We ran r2SCAN+U on BaCu2O3 (space group P4_12_12) and found that its crystallographic density Dx is 6.25 g/cc.
We ran r2SCAN+rVV10 on Pd4Hg5Te (space group P-4m2) and found that its shear modulus is 12 GPa and its Young's modulus E is 35 GPa.
When CaMn4C4(1 1 0) (space group I4/m) is calculated with r2SCAN, the specific surface energy is 1.6 J m⁻².
When SrCoMnN2 (space group C2) is calculated with r2SCAN, the formation energy is -0.6 eV atom⁻¹.
When YCrNbO6 (space group P2/c) is calculated with r2SCAN+U, the formation energy is -3.0 eV atom⁻¹.
We ran r2SCAN on TiMo4Ga2 (space group P-1) and found that its magnetization M is 0.0 μ_B/atom.
We ran r2SCAN on Ni2Mn3O8 (space group C2/m) and found that its shear modulus is 86 GPa and its Young's modulus E is 218 GPa.
When ordered Hf0.5Zr0.5O2 (space group P-4m2) is calculated with G₀W₀@r2SCAN, before the exciton, the one-shot GW bandgap before subtracting the exciton binding energy is 6.40 eV.
We ran r2SCAN on La2BeAlGeSi (space group P6_3mc) and found that its magnetization M is 0.0 μ_B/atom.
We ran r2SCAN on Cu2NiIn (space group R3m) and found that its crystallographic density Dx is 9.23 g/cc, its energy relative to competing phases is 104 meV/atom, its cohesive energy Ec is 3.72 eV atom⁻¹ and its density of states at the Fermi energy is 0.47 per eV per atom.
When RbFe3O5 (space group Fm-3) is calculated with r2SCAN+U, the magnetisation μ₀M with spins free to rotate is 0.00 T and the EFM − E_min (minimum over collinear and non-collinear orders) is 294 meV per magnetic atom.
When Bi2Zr2O7 (space group Fd-3m) is calculated with r2SCAN, the magnetization M is 0.0 μ_B/atom.
When Co2In2Si3 (space group P-3m1) (NM calculation) is calculated with r2SCAN, the calculated bandgap energy is 0.0 eV.
We ran r2SCAN on ordered W0.5Mo0.5N2 (space group P-6m2) and found that its formation energy is -0.4 eV atom⁻¹.
In the lab, TaFe2 (P63/mmc) shows a formation enthalpy of -57.8 kJ/mol. When TaFe2 (space group P6_3/mmc) is calculated with r2SCAN, the formation energy is -0.1 eV atom⁻¹.
We ran r2SCAN+rVV10 on Sc2Zr3S5(10-10) (space group P-6m2) and found that its specific surface energy is 1.5 J m⁻².